DFT results

CaFCl in P63/mmc, (11-20) surface, thickness t = 3.9 Å by HSE06@PBE → conduction band minimum below the vacuum level 1.78 eV